Simulation summary

At the ωB97M-V/SMD//B3LYP-D4 level, the first intermediate in the H<sub>2</sub>SO<sub>4</sub>-assisted hydrolysis of the Si-N bond of the silicon nitride cluster model Si(NH<sub>2</sub>)<sub>2</sub>(OH)-NHSiH<sub>3</sub> in aqueous solution (3 further explicit waters, etchant at 1 mol/L, its parts already together, associative path; at this point: adduct) shows a Wiberg bond index of the Si–N bond to the leaving group of 0.83, an IAO-derived charge of the silicon center of 1.79 e and an intrinsic atomic orbital (IAO) charge of the departing nitrogen of -1.18 e.
At the PBEsol level, polar orthorhombic ZrO<sub>2</sub> doped with 6.25% Sc (cation-site basis) with both compensating (1.56%) and uncompensated (1.56%) vacancies on the O sites (0 GPa, one Zr<sub>30</sub>Sc<sub>2</sub>O<sub>62</sub> quasirandom supercell, spatially uniform +P to −P switching, tetragonal pathway) (remark: the same calculation in r2SCAN+rVV10 missed its lab check; real films switch at far lower fields) shows a forward-switching intrinsic E<sub>c</sub>, from the steepest gradient of the energy–polarization path of 8.3 MV/cm and a backward intrinsic coercive field (maximum-slope estimate from the switching path) of 7.9 MV/cm.
According to r2SCAN+rVV10, the reaction O-H* + Ir(acac)3 → O-Ir(acac)2* + Hacac (first ligand exchange) on hydroxylated monoclinic HfO<sub>2</sub>(-111) with 2.3 terminal and 2.3 bridging OH/nm² (1.31 nm² slab cell) (remark: not checked against measurements; a structure isn't fully relaxed) has a ΔE<sub>rxn</sub> from the separated reactants to the separated products of 0.86 eV, a reaction energy for the lowest-energy site found, between separated reactants and separated products of -1.08 eV and a reaction energy ΔE, separated reactants → adsorbed products (before desorption) of -1.13 eV.
According to RPBE on rescaled r2SCAN geometries, a self-supporting film (orientation (110), thickness 0.68 nm) of cubic Ir (space group Fm-3m) (slab of 5 atomic layers, ordered H adlayer (9.5 atoms/nm²) on the top surface) (remark: not checked against measurements) has an E<sub>ads</sub> per H atom (vs. ½ H<sub>2</sub>, negative = exothermic, ZPE excluded) of -0.42 eV.
According to r2SCAN+rVV10, single K atom on Se-deficient freestanding monolayer 1T-HfSe<sub>2</sub>, with a closest pair of Se atoms removed from the top and bottom surfaces (at its landing site) (remark: this method missed its lab check) has a perpendicular distance from the mid-plane of the sheet of 3.25 Å.
According to binary-encounter-Bethe (BEB) theory on Hartree-Fock orbitals with an ωB97M-V threshold, gaseous RhCp(cod) (name: (1,5-cyclooctadiene)(cyclopentadienyl)rhodium) (remark: not checked against measurements; Hartree-Fock's electronic state may differ from DFT's) has a total electron-impact ionization cross section at 8 eV of 0.257 Å², a total electron-impact ionization cross section at 10 eV of 1.01 Å², a total electron-impact ionization cross section at 12 eV of 2.60 Å², a total electron-impact ionization cross section at 15 eV of 6.01 Å², a total electron-impact ionization cross section at 20 eV of 13.2 Å² and a total electron-impact ionization cross section at 30 eV of 24.1 Å².
At the transition-state theory on rev-vdW-DF2//r2SCAN+rVV10 level, the reaction Mo(CO)6 → Mo(CO)5* + CO at a full inhibitor layer of 1,2,4-triazole (bound by triazole + OH* → C2H2N3* + H2O; 2.7 per nm²), less one molecule per cell, on amorphous Al<sub>2</sub>O<sub>3</sub> surface bearing 7.2 OH groups per nm² (in-plane cell area 1.11 nm², pressure of the gas 10 Pa) (remark: not checked against measurements; one patch of a glass that a learned potential made; the slab has a lower form; with estimated vibrations) shows a k<sub>B</sub> T² d ln k/dT for the reaction from the adsorbed state at 250 °C of 1.22 eV, a base-10 logarithm of the unimolecular rate constant from the adsorbed state in s⁻¹ at 250 °C of 0.6, a log10 of the back-reaction rate constant in s⁻¹ at 250 °C of 7.8 and a lg of the reactive collision probability at the surface at 250 °C of -12.4.
At the r²SCAN level, Mg-Zr co-doped wurtzite GaN with 25% Mg and 25% Zr on the cation sites (stress-free, Ga<sub>24</sub>Mg<sub>12</sub>Zr<sub>12</sub>N<sub>48</sub> SQS supercell, one configuration, monodomain) (remark: the same calculation in r2SCAN+rVV10 missed its lab check) shows a d33 piezoelectric coefficient of 26.3 pm/V, a d31 piezoelectric coefficient of -9.2 pm/V, a d15 piezoelectric coefficient of -3.2 pm/V and an effective thin-film piezoelectric constant d33,f, clamped in plane, along c of 14.56 pm/V.
According to LAK on r2SCAN geometries, an O atom (bonded to 2 In and 1 Ga; to 3 In without the defect; 2.73 Å from the defect) at an O vacancy holding one H (charge -1; as H on metal; the missing O was bonded to 3 In; nearest metals In at 1.5 Å, In at 2.2 Å, Ga at 2.5 Å, In at 2.7 Å and In at 3.5 Å) in amorphous indium gallium zinc oxide with an atomic ratio of In:Ga:Zn = 3:1:2 (remark: such values missed their lab check; a learned potential made the glass; it may ionize in a larger cell; metals trap two of the electrons, and in HSE06 such forms are almost never as stable as charge +1; includes a lasting rearrangement of the glass) has a nuclear quadrupole coupling constant C_Q of ¹⁷O of 3.99 MHz.
According to r2SCAN+rVV10//rev-vdW-DF2, the reaction AlCpCl2* → AlCl2* + (Cp)* on Al/Ni-terminated NiAl(110) (remark: this method puts whole depositions too far uphill) has an energy change of the surface reaction, each species adsorbed on its own of -0.24 eV.
According to PBEsol, S on Al's site in B2 RuAl (space group Pm-3m) (remark: not checked against measurements) has a ΔE^f (hydrostatic, ΔV/V<sub>0</sub> = -1.5%) of -56 meV, a ΔE^f (hydrostatic, ΔV/V<sub>0</sub> = +1.5%) of 53 meV, a strain-induced change in formation energy, (001) biaxial strain of -2% of -56 meV, a strain-induced change in formation energy, (001) biaxial strain of +2% of 101 meV, a strain-induced shift in formation energy, uniaxial stress along [100], ε = -1% of -10 meV and a strain-induced shift in formation energy, uniaxial stress along [100], ε = +1% of 16 meV.
According to r²SCAN, V_O–S complex near the a-HfO<sub>2</sub>/a-InGa<sub>3</sub>Zn<sub>2</sub>O<sub>8</sub> interface (depth in a-HfO<sub>2</sub> = 0.2 Å, relative to interface 1) (remark: one site in one model; shallow levels aren't counted; includes a wider rearrangement of the stack) has an only stable charge state within the gap of amorphous InGa<sub>3</sub>Zn<sub>2</sub>O<sub>8</sub> of 4 e.
According to rev-vdW-DF2, the bond scission of adsorbed CHCHCHCHC that gives CCHCHCHC* and H* on cobalt (0001) has a length of the breaking C-H bond in the transition state of 1.60 Å, a TS imaginary mode frequency with a frozen slab (absolute value) of 736 cm-1, a net charge on the adsorbate at the saddle point (Bader partitioning) of -1.01 e and a zero-point vibrational energy correction to the forward reaction barrier of -0.11 eV.
At the rev-vdW-DF2 level, CH<sub>3</sub> surface species on an Al<sub>3</sub>Ti(110) slab with aluminum termination (remark: this method missed its lab check on binding energies) shows a harmonic Gibbs free energy of adsorption at 10 Pa and 200 °C of -0.81 eV, a harmonic Gibbs free energy of adsorption at 10 Pa and 300 °C of -0.59 eV and a harmonic Gibbs free energy of adsorption at 10 Pa and 400 °C of -0.38 eV.
According to r2SCAN+rVV10//rev-vdW-DF2, the Si/Ti-terminated (131) surface of C54-type TiSi<sub>2</sub> with an adsorbed CH<sub>3</sub>O layer (lattice constants a < b < c) (simulation cell of 1.11 nm² in the surface plane) (remark: not checked against measurements; at best metastable in rev-vdW-DF2) has an adlayer energy of formation normalized per adsorbate, 11.8 adsorbates per nm², reference gases CH<sub>4</sub>, H<sub>2</sub>O and H<sub>2</sub> of 0.57 eV.
At the r2SCAN+rVV10 level, hexafluorobutadiene adsorbed on Si(111), with one CH3 on each top Si atom (associative (non-dissociative) adsorption at 0.87 nm⁻²) shows a minimum nonbonded F(ads)···H(surf) distance of 2.61 Å.
According to LC-ωPBE-D3(BJ)/SMD//B3LYP-D4, the aqueous cleavage of the Si-N bond of Si(NHSiH3)2(NH2)-NH2 (a cluster model of silicon nitride) by HF2⁻ (3 further explicit waters, etchant at 1 mol/L, associative path) (remark: this method missed its lab check; the change with temperature is unreliable; ωB97M-V's Si-N barriers are far below those from measured etch rates) has a log10 of the reaction rate per bond in 1/s from the Eyring equation at 80 °C with 1 M etchant of 6.0.
At the scalar-relativistic Hartree-Fock level, a pair of neutral Ca and Cs atoms in vacuum (most stable electronic state found, E = 0 for the dissociated atoms) (remark: not checked against measurements) shows an interatomic potential energy U(r) at r = 2 Å of 10.81 eV, an interatomic potential energy U(r) at r = 2.2 Å of 6.757 eV, an interatomic potential energy U(r) at r = 2.4 Å of 4.359 eV, an interatomic potential energy U(r) at r = 2.6 Å of 2.967 eV, an interatomic potential energy U(r) at r = 2.8 Å of 2.105 eV and an interatomic potential energy U(r) at r = 3 Å of 1.528 eV.
According to PBEsol, tetragonal SrAuSi<sub>3</sub> (space group I4mm) (r2SCAN-optimized geometry) has an a-axis ρ₀λ figure of merit in the constant-mean-free-path approximation of 13.2 ×10⁻¹⁶ Ω m², a (ρ₀λ)_c, constant mean free path of 47.9 ×10⁻¹⁶ Ω m² and a resistivity-mean free path product ρλ in the constant-λ approximation (from the orientationally averaged conductivity) of 17.4 ×10⁻¹⁶ Ω m².
At the scalar-relativistic r2SCAN level, a pair of neutral N and Ba atoms in vacuum (sign convention: + for a positive Ba end, state: lowest found) shows an electric dipole moment μ(r = 0.2 Å) of 3.04 D, an electric dipole moment μ(r = 0.25 Å) of 2.52 D, an electric dipole moment μ(r = 0.3 Å) of 4.83 D, an electric dipole moment μ(r = 0.35 Å) of 3.62 D, an electric dipole moment μ(r = 0.4 Å) of -0.21 D and an electric dipole moment μ(r = 0.45 Å) of 0.72 D.
According to transition-state theory on PBEsol with r2SCAN+rVV10's prefactor, a single Mo adatom on Ta(110) with Ag in a quarter of its top layer (remark: not checked against measurements; the added element's arrangement is assumed) has a per-path rate constant for hopping in the lowest-barrier direction at 25 °C of 8.8e-08 s⁻¹, a per-path rate constant for hopping in the lowest-barrier direction at 100 °C of 0.00087 s⁻¹, a per-path rate constant for hopping in the lowest-barrier direction at 250 °C of 31 s⁻¹ and a per-path rate constant for hopping in the lowest-barrier direction at 400 °C of 11000 s⁻¹.
According to B2GP-PLYP-D3(BJ)//ωB97X-D3(BJ), the gas-phase dissociation PtMe(cod) → Pt(cod) + CH3 (cod: 1,5-cyclooctadiene) (remark: not checked against measurements) has a ΔE<sub>diss</sub>(0 K) of 2.62 eV.
At the r2SCAN+rVV10 level, SiMe3Cl adsorbed on fluorinated bixbyite In2O3(111), with 3.4 bridging F per nm² (coverage 0.56 per nm², intact) (remark: not checked against measurements; at best metastable, as a reacted form is lower in r2SCAN+rVV10) shows an adsorption energy (negative if bound) of -0.93 eV.
According to scalar-relativistic r2SCAN, a pair of neutral Ne and P atoms in vacuum (lowest-energy spin-unrestricted solution found) has a ⟨S^2⟩ at 0.35 Å separation of 0.75, a ⟨S^2⟩ at 0.4 Å separation of 0.75, a ⟨S^2⟩ at 0.45 Å separation of 0.75, a ⟨S^2⟩ at 0.5 Å separation of 0.75, a ⟨S^2⟩ at 0.6 Å separation of 0.77 and a ⟨S^2⟩ at 0.7 Å separation of 0.76.